[r2SCAN+rVV10] polar orthorhombic (Pca21) ZrO2 with Ge on 6.25% of the cation sites, (001) film, -1% biaxial strain, one Zr30Ge2O64 SQS: mean Bader charge on Ge atoms = 2.52 e, mean Bader charge on Zr atoms = 2.69 e, mean Bader charge on O atoms = -1.34 e
[r2SCAN on HSE06 geometries] α-quartz silica, Ge(Si) defect, charge -1, spin 1/2, about C1 symmetry, nucleus: O with 2 Si at 1.60 to 1.63 Å, 3.29 Å from the atom with the most spin (remark: a lower, rearranged state exists): nuclear quadrupole coupling constant of ¹⁷O = -5.44 MHz, Voronoi spin population of the atom = 0.024 electrons
[r2SCAN-D4//ωB97X-D3(BJ)] the gas-phase dissociative ionization e⁻ + P(vinyl) → P⁺ + C2H3 + 2 e⁻ (remark: not checked against measurements): thermodynamic energy threshold E_thr at 0 K = 14.09 eV
[PBE0-D3(BJ) on r2SCAN+rVV10 geometries] Si4O5N2 in non-crystalline form, one CH4 molecule, energetically preferred site in one glass model, centered 3.21 Å from the nearest atom of the unperturbed network, closest approach H–O at 2.49 Å (remark: not checked against measurements; a learned potential made the glass): dissolution energy (referenced to the free gas, negative if favorable) = -0.32 eV
[optB88-vdW//r2SCAN+rVV10] silicon (100) surface, 2×1 dimer reconstruction, with one hydrogen atom on each dimer atom, reaction MoCl5 → MoCl4* + Cl* (opening one of the surface's Si-Si bonds), A = 1.18 nm² per cell (remark: r2SCAN+rVV10 missed its lab check on barriers; a lower path may exist): energy barrier with respect to the adsorbed state = 1.21 eV, TS energy relative to separated reactants = 0.32 eV
[rev-vdW-DF2] atomic O adsorbed on Mo(110) precovered with 12.5 CO per nm², 1.12 nm² cell: Bader charge on the adsorbate (net) = -1.00 e, adsorption-induced work function shift Δφ = 0.32 eV, highest harmonic vibrational frequency of the adsorbate = 544 cm-1
[RPBE on rescaled r2SCAN geometries] IrAl (Pm-3m), unsupported (110) film with a thickness of 0.21 nm, made, 1-atom-thick layer: Fermi-level DOS per atom = 1.05 states/(eV atom)
[ωB97M-V//ωB97X-D3(BJ)] the gas-phase ion-pair formation e⁻ + MoO2Cl(OMe) → MoO2(OMe)⁺ + Cl⁻ + e⁻ (remark: not checked against measurements): thermodynamic energy threshold E_thr at 0 K = 9.32 eV
[rev-vdW-DF2] SiH4* + Cl* → SiH3* + HCl* on the Si-terminated TiSi(210) surface (b < c < a) (remark: this method missed its lab check; only an estimate, as no saddle converged): Ea relative to separately adsorbed reactants = 1.34 eV
[HSE06 on r2SCAN+rVV10 geometries] wurtzite-type Al0.75Sc0.25N with gallium substituted on 8.33% of the cation sites, (0001) film, εxx = εyy = +3%, single SQS cell (Al32Sc12Ga4N48), lowest unconstrained switching pathway found, 48 f.u. switched (remark: not checked against measurements): energy barrier for polarization reversal = 54.8 meV per formula unit
[r2SCAN on HSE06 geometries] anatase (titanium dioxide), Ge(Ti) defect, charge +1, spin 1/2, about Cs symmetry, nucleus: O with 1 Ge at 1.88 Å and 2 Ti at 1.93 to 2.04 Å, 2.64 Å from the atom with the most spin, mean of 2 alike: nuclear quadrupole coupling constant of ¹⁷O = -3.53 MHz, Voronoi spin population of the atom = 0.054 electrons
[rev-vdW-DF2] elementary step TiNI3* + H* → TiNI2* + HI* on N/Ti-terminated TiN(100) (remark: this method missed its lab check): Ea relative to separately adsorbed reactants = 1.43 eV
[CCSD(T)//ωB97X-D3(BJ)] AsF⁺ + H + 2e⁻ channel in electron ionization of gaseous AsHF (remark: not checked against measurements): thermodynamic energy threshold E_thr at 0 K = 12.09 eV
[r2SCAN+rVV10] originally adsorbate-free bixbyite In2O3(111) following oxygen-to-fluorine exchange (10.1 O removed per nm², 2 F added per O removed), surface area of 1.78 nm² per cell (remark: a rebuilt layer, which a real surface needn't reach): shift of the vacuum level from the unmodified surface, relative to the potential deep in the slab = 1.30 eV
[r2SCAN+rVV10] a-WO3 with 4.1 OH/nm² (W native oxide model), reaction Mo(NtBu)2(NMe2)2 → Mo(NtBu)2(NMe2)* + NMe2* (Mo(NtBu)2(NMe2)2 = bis(tert-butylimido)bis(dimethylamido)molybdenum), A = 1.46 nm² per cell (remark: one patch of a glass that a learned potential made): Bader partial charge on the reacting W atom in the transition-state structure = 3.00 e, Bader partial charge on the reacting O atom in the transition-state structure = -1.08 e, Bader partial charge on the reacting Mo atom in the transition-state structure = 2.31 e, Bader partial charge on the reacting N atom in the transition-state structure = -1.18 e
[HSE06 ΔSCF on r2SCAN+rVV10 geometries] H-terminated 4H-SiC(0001) (one H per surface Si), Hf atom (in Cl3Hf; bonded to 3 Cl, and to Si of the surface) of the adsorbed product of the step Si-H* + HfCl4 → Si-HfCl3* + HCl, adsorption density 1.02 nm⁻² (remark: not checked against measurements; the product may have lower forms; less sure for a transition metal in a compound): ΔBE(Hf 4f7/2) vs. gas-phase HfCl4 (reference Hf bonded to 4 Cl) = -2.01 eV